Calculated properties

## S on the Si site at the coincidence interface between tetragonal MoSi₂(110) and N-terminated TiN(111), area per solute 0.71 nm², supercell with 4:9 surface cells, rotation angle 0.1°, in-plane strains in TiN of 0.9% and 0.6%
r²SCAN results
remark: not checked against measurements; an idealized interface, with no sites tried inside the TiN
solute segregation energy to the energetically preferred site from a substitutional site in bulk MoSi₂ (negative if bound): -1.62 eV

## Si-for-Mo substitution at the coincidence interface of O-terminated α-quartz SiO₂(0001) on tetragonal MoSi₂(110), interface supercell with 9:7 surface cells, twist 19°, SiO₂ strain components 4.4% and 4%, 1 antisite atom per 1.59 nm²
RPBE results
remark: not checked against measurements; an idealized interface, with no sites tried inside the SiO2; the partner has distorted
solute segregation energy to the energetically preferred site from a substitutional site in bulk MoSi₂ (negative if bound): -5.71 eV

## C substituting for Si at the coincidence interface of tetragonal MoSi2(110) with Ti(0001), one solute atom per 0.71 nm², matched at 4:9 surface cells, rotated by 0.1°, Ti strained by 2.8% and 2.5%
GGA-PBEsol results
remark: not checked against measurements; an idealized interface, with no sites tried inside the Ti; a lower structure may exist; a lower, rearranged form isn't counted; the solute relaxes over 1 Å off that site
solute segregation energy to the energetically preferred site from a substitutional site in bulk MoSi₂ (negative if bound): -2.03 eV